DFT results

crystal  symmetry  case  functional  ε_zz (z normal to the (0001) plane) [%]
W3S2Se2Te2  P3m1  -3% biaxial strain in the (0001) plane  r²SCAN+D3(BJ)  1.040
Hf3Zr2VN6  P3m1  +1% biaxial strain in the (0001) plane  r²SCAN  -0.480
Ga4Al4Se7S  P3m1  +1.5% biaxial strain in the (0001) plane  HSE06+D3  -0.739
In4Al2P5As  P3m1  -1.6% biaxial strain in the (0001) plane  HSE06  0.897
Al5B2P2As5  R3m  +3% biaxial strain in the (0001) plane  r²SCAN  -1.262
Hf5S6Te4  P3m1  +0.75% biaxial strain in the (0001) plane  r²SCAN+D3(BJ)  -0.415
TiMoSe2Te2  P3m1  +0.8% biaxial strain in the (0001) plane  r²SCAN+rVV10  -0.421
BaScRhO6  P-31c  -1% biaxial strain in the (0001) plane  r²SCAN  1.279
ReB3  R-3m  +3% biaxial strain in the (0001) plane  r²SCAN  -2.559
Nb6C5N  P-31m  -1.5% biaxial strain in the (0001) plane  r²SCAN  0.993
HfPt2Se5Te  P3m1  +1.5% biaxial strain in the (0001) plane  r²SCAN+rVV10  -2.209
Ba2IrAu  R3m  +1.2% biaxial strain in the (0001) plane  r²SCAN  -0.617
K2Li2SrP2  R-3m  -1% biaxial strain in the (0001) plane  r²SCAN  5.093
D019 Ti3Sn  -  +1% biaxial strain in the (0001) plane  r²SCAN  -0.626
Hf2Nb2WC5  R3m  -0.8% biaxial strain in the (0001) plane  r²SCAN  0.497
Nb2Re2S5Te3  P3m1  +2% biaxial strain in the (0001) plane  r²SCAN+D3(BJ)  -1.245
MgLa2CrO6  R-3  +0.8% biaxial strain in the (0001) plane  r²SCAN  -0.537
TiPt2S5Se  P3m1  +1% biaxial strain in the (0001) plane  r²SCAN+D3(BJ)  -1.345
Ga3AlTeSe3  P3m1  +1% biaxial strain in the (0001) plane  HSE06+D3  -0.501
C40 CrSi2  -  -0.75% biaxial strain in the (0001) plane  HSE06  0.405
4Hc-TaSe2  P63mc  +1% biaxial strain in the (0001) plane  r²SCAN+D3(BJ)  -0.343
PdPt3Se8  R-3  +1.6% biaxial strain in the (0001) plane  r²SCAN  -1.837
Lu2S3  R-3m  +2% biaxial strain in the (0001) plane  HSE06+D3  -0.963
YZrTiNi9  R3m  -2% biaxial strain in the (0001) plane  r²SCAN  1.555